Computed values

| compound | symmetry | system | method | remark | result |
|---|---|---|---|---|---|
| CaHfIrGa | F-43m | - | r²SCAN | - | directionally averaged hole effective mass (harmonic mean) 0.511 m_0; G_VRH 57.16 GPa; Young's modulus E in the Hill approximation 150.1 GPa; c11 189.9 GPa; c12 105.7 GPa; c44 70.15 GPa |
| Ti4CuAl5 | P3m1, no. 156 | Cd_Al defect (site 4 of 5), 1 in 20 | r²SCAN | - | energy of substitution 0.96 eV |
| La8P4S3 | C2/m, no. 12 | - | rev-vdW-DF2 | doubtful: it includes the strain energy of another functional's geometry | ΔEf -1.82 eV/atom |
| Sr2MgAu | - | (110) film, about 8 Å thick (on the ordered crystal's own axes), with Pt for the outermost Au | GGA-PBEsol | - | E_vac − EF 2.67 eV |